Calculated properties

MoZrS4 (Cmmm), under 2 GPa pressure
functional: DFT-PBEsol
density of electronic states g(E) within roughly 0.2 eV on either side of the Fermi level: 0.713 states/eV per atom

TaNbVN3 (P3m1), +2% uniaxial strain parallel to [1-100]
functional: DFT-PBE
density of electronic states g(E) within roughly 0.2 eV on either side of the Fermi level: 0.120 states/eV per atom

InTaCl8 (P2), +1.5% biaxial strain parallel to (010), zero out-of-plane strain
functional: HSE06@PBE
calculated minimum direct band gap: 4.229 eV

Ga2O3 (gallium oxide) (P-3m1)
functional: DFT (r2SCAN)
density ρ: 5.859 g/cm3
mean nearest-neighbour (NN) spacing: 1.946 Å
lattice constant a: 3.003 Å
lattice constant c: 6.802 Å
average distance from the Ga site to its 7 nearest neighbors: 2.187 Å
expt.: Ga2O3 (α (corundum), R-3c): density 6.4762 g/cm³ (297 K, X-ray density)